[GGA-PBE] K3CsBr4 (space group #229): static dielectric constant κ = 15
[GGA-PBEsol] ZnGeSn2O6 (space group R3): static dielectric constant κ = 39